formula & space group & theory & remark & mixing enthalpy (reference states: Pt and Ir, both in space group Fm-3m) [meV/atom] \\
\hline
IrPt & P4/mmm & LDA & doubtful: it includes the strain energy of another functional's geometry & 115.3 \\